Computed values

[r2SCAN+rVV10] KSnFI2 [P21/m], 2D form, 1L: ionization potential (IP) = 5.72 eV
[DFT (PBEsol)] Zn2GaPN4 [I-4], (100) surface, 6.7 Å film (remark: doubtful: the cell's symmetry or starting geometry may have kept it from a lower structure): ionization potential (IP) = 6.06 eV
[PBE0@PBE] Ga3AlN4 [Cm], (010) surface, 4.7 Å film: ionization potential (IP) = 6.72 eV
[SCAN+rVV10] HgZnO2 [R-3m], (11-20) slab, film thickness 9.6 Å: ionization potential (IP) = 5.78 eV